According to RPBE, the Ti adatom on Al-terminated L10 TiAl(100) (ideal cut, lowest-energy termination) (remark: the same calculation in r2SCAN missed its lab check on pure metals' adatoms; uses lower magnetic states in which it wasn't relaxed) has a migration barrier along [010] of 0.32 eV, a Q∥ (E_f + Em) for diffusion parallel to [010], stoichiometric crystal at 300 °C of 0.95 eV, a migration energy perpendicular to [010] of 0.82 eV and an Ea of diffusion ⊥ [010], formation energy included, stoichiometric crystal at 300 °C of 1.46 eV.
At the GGA-PBEsol level, Al migration by the interstitial mechanism in wurtzite GaN (P63mc) (path: the lowest for long-range travel within one plane, charge +1) (remark: not checked against measurements) shows an activation barrier for hopping of 1.36 eV.
At the r²SCAN level, the Ru adatom on Si-terminated CsCl-type RuSi(210) (ideal cut, lowest-energy termination) (remark: this method missed its lab check on pure metals' adatoms; uses lower magnetic states in which it wasn't relaxed; this ideal face wouldn't be stable in equilibrium) shows a migration barrier along [001] of 1.28 eV and a Q∥ (E_f + Em) for diffusion parallel to [001], stoichiometric crystal at 300 °C of 2.39 eV.
According to RPBE, diffusion of the Si self-interstitial along the (112)[1-10] symmetric tilt grain boundary in C11b MoSi2 (remark: not checked against measurements) has a migration barrier along [1-10] of 1.35 eV, a migration barrier along [11-1] of 1.01 eV, a lowest-direction migration energy relative to bulk of 0.62 eV and a migration barrier in the easiest direction minus the bulk's, plus the segregation energy of -3.64 eV.
According to r²SCAN, Ti interstitial migration in Mo2N (I4_1/amd) (remark: not checked against measurements; the host's order may not be its lowest; the perfect host can distort, which makes this less sure; a lower, rearranged form of the interstitial may be missing; a lower path may be missing) has a migration energy along [100] of 0.36 eV, an Em (3D) of 0.62 eV and a formation energy of the highest transition state for Ti migration, referenced to bulk Ti of 4.88 eV.
At the r²SCAN level, O-vacancy-assisted migration of O-site F in cubic Y2O3 (path: the lowest for long-range travel, charge +1) (remark: not checked against measurements) shows an activation barrier for hopping of 2.07 eV.
According to GGA-PBEsol, diffusion of the interstitial H along the Σ13 (510)[001] symmetric tilt grain boundary in rock-salt TiN (remark: not checked against measurements; a path might leave an antisite behind) has a migration barrier along [1-50] of 2.94 eV, a lowest-direction migration energy relative to bulk of 0.60 eV and a migration barrier in the easiest direction minus the bulk's, plus the segregation energy of -2.16 eV.
At the GGA-PBEsol level, Au interstitial migration in zinc blende Si0.5Ge0.5 (an ordered alloy, path: the lowest for long-range travel, charge +1) (remark: not checked against measurements) shows an activation barrier for hopping of 0.29 eV.
At the r²SCAN level, Cu diffusion by exchange with a vacancy in Ti2AlC (P6_3/mmc) (on the Al sublattice, in a pair with one Al vacancy) (remark: not checked against measurements; activation energies built on it missed their lab check) shows an Em in the (001) plane of 0.93 eV and an energy of the highest solute–vacancy exchange transition state above the lowest-energy solute–vacancy pair of 0.42 eV.
According to r²SCAN, O-vacancy-assisted migration of O-site F in zircon-type HfSiO4 (path: the lowest for long-range travel, charge +1) (remark: not checked against measurements) has an activation barrier for hopping of 4.15 eV.
At the GGA-PBEsol level, a Ni interstitial in Ni2Al3 (P-3m1) (remark: the same calculation in r2SCAN missed its lab check on diffusion in compounds; a lower path may exist) shows a c-axis migration barrier of 4.97 eV and an activation energy for diffusion along c (formation + migration), stoichiometric crystal at 300 °C of 5.50 eV.
At the GGA-PBEsol level, Cu-vacancy-assisted migration of Cu-site Pt in fcc Cu (path: the lowest for long-range travel) shows an activation barrier for hopping of 1.19 eV.
According to r²SCAN, a Ca vacancy in CaSi2 (R-3m) (remark: this method missed its lab check on diffusion in compounds; a lower path may exist) has a c-axis migration barrier of 5.44 eV and an activation energy for diffusion along c (formation + migration), stoichiometric crystal at 300 °C of 6.42 eV.
According to r²SCAN, H interstitial migration in cubic TiC (path: the lowest for long-range travel) (remark: not checked against measurements) has an activation barrier for hopping of 0.58 eV, a ΔVm (> 0 if the migration barrier rises under compression) of -1.2 Å3, a strain derivative of the migration barrier for biaxial strain in the (001) plane (tensile positive) of 29 meV/% and a strain sensitivity of the diffusion (migration) barrier, ∂Em/∂ε, uniaxial stress along [100], tension positive of 12 meV/%.
According to RPBE, diffusion of the Ru self-interstitial along the Σ7 (321)[-111] symmetric tilt grain boundary in CsCl-type RuAl (remark: not checked against measurements; may depend on the cell's width) has a migration barrier along [1-45] of 1.46 eV, a lowest-direction migration energy relative to bulk of 0.29 eV and a migration barrier in the easiest direction minus the bulk's, plus the segregation energy of -2.94 eV.
According to optB86b-vdW on r2SCAN geometries, Ta vacancy (V(Ta)) diffusion in TaN (P-6m2) (host-atom diffusion) (remark: not checked against measurements; activation energies built on it missed their lab check) has an Em (3D) of 3.81 eV.
At the r²SCAN level, Cl interstitial migration in diamond cubic Si (Fd-3m) (path: the lowest for long-range travel, charge +1) shows an activation barrier for hopping of 1.85 eV.
According to HSE, O-vacancy-assisted migration of O-site N in baddeleyite-type HfO2 (path: the lowest for long-range travel along one line, charge -1) (remark: not checked against measurements) has an activation barrier for hopping of 3.44 eV.
According to GGA-PBEsol, a single rhodium atom adsorbed on the silicon-terminated (001) face of RhSi in the MnP structure (without reconstruction, thermodynamically most stable termination) (remark: the same calculation in r2SCAN missed its lab check on pure metals' adatoms; its lowest form is Si vacancy plus Si adatom plus Rh adatom; a lower path may exist; may depend on the cell's size; this ideal face wouldn't be stable in equilibrium) has a migration energy perpendicular to [010] of 1.90 eV, an Ea of diffusion ⊥ [010], formation energy included, stoichiometric crystal at 300 °C of 2.18 eV and an energy barrier for migration transverse to [010] from the lowest metastable minimum on the path of 1.80 eV.
According to RPBE, V_AlV_Ta in Al3Ta (I4/mmm) (D0_22 structure) (remark: the same calculation in r2SCAN missed its lab check on diffusion in compounds; a lower path may exist) has a basal-plane migration energy of 2.28 eV, an activation energy for diffusion in the basal plane (formation + migration), stoichiometric crystal at 300 °C of 4.70 eV, a c-axis migration barrier of 3.33 eV, an activation energy for diffusion along c (formation + migration), stoichiometric crystal at 300 °C of 5.74 eV and a migration energy along c, referenced to the lowest-energy metastable state on the migration path of 3.03 eV.
At the RPBE level, the calcium vacancy defect on the (110)-oriented surface of CrB-type CaSi terminated by Ca atoms (without reconstruction, thermodynamically most stable termination) (remark: the same calculation in r2SCAN missed its lab check on pure metals' adatoms; uses lower magnetic states in which it wasn't relaxed; this ideal face wouldn't be stable in equilibrium) shows a migration barrier along [001] of 0.48 eV and a migration energy perpendicular to [001] of 0.82 eV.
According to RPBE, the Al vacancy on Al/Pt-terminated fluorite PtAl2(110) (without surface reconstruction) (remark: the same calculation in r2SCAN missed its lab check on pure metals' adatoms; this ideal face wouldn't be stable in equilibrium) has a migration barrier along [-110] of 0.76 eV, a Q∥ (E_f + Em) for diffusion parallel to [-110], stoichiometric crystal at 300 °C of 1.58 eV, a migration energy perpendicular to [-110] of 0.69 eV and an Ea of diffusion ⊥ [-110], formation energy included, stoichiometric crystal at 300 °C of 1.51 eV.
At the GGA-PBEsol level, a Sc interstitial in Al3Sc (Pm-3m) (remark: the same calculation in r2SCAN missed its lab check on diffusion in compounds; its lowest form is Sc on Al's site plus Al interstitial) shows an activation barrier for hopping of 0.75 eV, a sum of defect formation energy and migration barrier, stoichiometric crystal at 300 °C of 5.06 eV and a saddle-point energy relative to the unreconstructed defect of 0.61 eV.
According to GGA-PBEsol, Al-vacancy-assisted migration of Al-site Be in corundum (Al2O3) (path: the lowest for long-range travel within one plane, charge -4) (remark: the pair may not be bound; not checked against measurements) has an activation barrier for hopping of 2.04 eV.
According to HSE06 on r2SCAN geometries, W migration by the vacancy mechanism in Ta4N3 (I4/mmm) (an ordered alloy, on Ta's site, paired with a vacancy of Ta) (remark: not checked against measurements; a lower path may be missing; a hybrid on so coarse a k-mesh is unreliable in a metal; activation energies built on it missed their lab check) has an Em in the (001) plane of 4.33 eV.
At the r²SCAN level, the Si vacancy on Si-terminated fluorite CoSi2(311) (without reconstruction, thermodynamically most stable termination) (remark: this method missed its lab check on pure metals' adatoms; this ideal face wouldn't be stable in equilibrium) shows a migration barrier along [0-11] of 0.44 eV and a Q∥ (E_f + Em) for diffusion parallel to [0-11], stoichiometric crystal at 300 °C of 0.86 eV.
At the PBEsol on r2SCAN geometries level, Ge interstitial migration in TiSi2 (Fddd) (lattice parameters a < b < c) (remark: not checked against measurements) shows a migration energy along [100] of 0.65 eV, an Em (3D) of 0.89 eV and a formation energy of the highest transition state for Ge migration, referenced to bulk Ge of 3.30 eV.
According to HSE, Al interstitial migration in 4H-SiC (path: the lowest for long-range travel within one plane, charge +1) (remark: not checked against measurements) has an activation barrier for hopping of 1.29 eV.
At the RPBE level, H interstitial migration in α-W (path: the lowest for long-range travel) shows an activation barrier for hopping of 0.20 eV.
According to r²SCAN, an Al interstitial in PdAl (P2_13) (remark: this method missed its lab check on diffusion in compounds; its lowest form is Al on Pd's site plus Pd interstitial) has an activation barrier for hopping of 0.13 eV and a sum of defect formation energy and migration barrier, stoichiometric crystal at 300 °C of 3.88 eV.
According to GGA-PBEsol, a single Al vacancy at the Al-terminated (111) surface of C15 Al2Sc (without reconstruction, thermodynamically most stable termination) (remark: the same calculation in r2SCAN missed its lab check on pure metals' adatoms) has a saddle-point energy for migration relative to the initial site of 0.51 eV and an activation energy Q for diffusion, formation plus migration, at exact stoichiometry and 300 °C of 1.46 eV.
At the RPBE level, a vanadium vacancy in VSi2 (P6_222) (remark: the same calculation in r2SCAN missed its lab check on diffusion in compounds; a lower path may exist; uses lower magnetic states in which it wasn't relaxed) shows a basal-plane migration energy of 4.51 eV, an activation energy for diffusion in the basal plane (formation + migration), stoichiometric crystal at 300 °C of 6.42 eV, a c-axis migration barrier of 4.51 eV and an activation energy for diffusion along c (formation + migration), stoichiometric crystal at 300 °C of 6.42 eV.